When the reaction MoHCp(CO)3* → MoCp(CO)3* + H* on Mo(110) is calculated with optB88-vdW//rev-vdW-DF2 (remark: this method puts whole depositions too far uphill), the reaction energy relative to isolated adsorbed species, without coadsorbate interactions is -1.07 eV.
We ran rev-vdW-DF2 on (CH3)3CNH2* + O* → CH3C(CH2)(CH3)NH2* + OH* on Ru(0001) (remark: not checked against measurements) and found that its reaction energy relative to isolated adsorbed species, without coadsorbate interactions is 0.42 eV.